Compound; System; Method; Remark; Infrared intensity (per cell, field normal to the surface) [km/mol]
α-cristobalite SiO2(101) with 2.4 OSiMe3 and 2.4 OH per nm²; "band of the rock of CH3 bonded to Si (mixed with the antisymmetric Si-C stretch of CH3 bonded to Si; the 3rd highest in wavenumber of 3 such; 2 modes per cell) at the reacting site after the step O-H* + SiMe3(NMe2) → O-SiMe3* + HNMe2, 1.6 nm² cell"; rev-vdW-DF2; "not checked against measurements; one of several forms of this termination; the product may have lower forms; less sure, as it couples to atoms that were held"; 0.7